Computed values

Within r2SCAN+rVV10, LaPrI6 (Amm2) is found to have a volume of 38.7 A^3/atom.

Within r2SCAN, MgRuB (Fddd) is found to have a volume of 13.0 A^3/atom.

Ca3Zn3Al (C2/m, No. 12) was studied in r2SCAN, where its volume equals 24.2 A^3/atom.

Zr5Sn2Ge2 (Cmce, No. 64) was studied in r2SCAN, where its volume equals 21.5 A^3/atom.

Within r2SCAN+rVV10, Nb3Te4S2 (C2/m, No. 12) is found to have a volume of 24.8 A^3/atom.

Within r2SCAN+rVV10, Rb3LiPu2S6 (C2/m, No. 12) is found to have a volume of 26.8 A^3/atom.

Ba7Pd2In2 (Cmmm, No. 65) was studied in r2SCAN, where its volume equals 42.4 A^3/atom.

Cr4TiSe8 (P-3m1, No. 164) was studied in r2SCAN, where its volume equals 20.8 A^3/atom.

Within r2SCAN+U, Ruddlesden-Popper Sr3Cr2O7 is found to have a volume of 12.3 A^3/atom.

Cs2KBi2Cl9 (P321) was studied in r2SCAN+rVV10, where its volume equals 32.6 A^3/atom.

CaRuF6 (C2/m, No. 12) was studied in r2SCAN+rVV10, where its volume equals 13.1 A^3/atom.

ScMgRh2 (Fm-3m) was studied in r2SCAN, where its volume equals 15.6 A^3/atom.

ZrCuP (P-6m2, No. 187) was studied in r2SCAN, where its volume equals 15.2 A^3/atom.

SrCoPuO5 (C2/c, No. 15) was studied in r2SCAN+U, where its volume equals 15.2 A^3/atom.

Within r2SCAN+U, LaCr(PO4)2 (P-3, No. 147) is found to have a volume of 11.9 A^3/atom.

Within r2SCAN, Ca2AgAu7 (P-4m2, No. 115) is found to have a volume of 21.2 A^3/atom.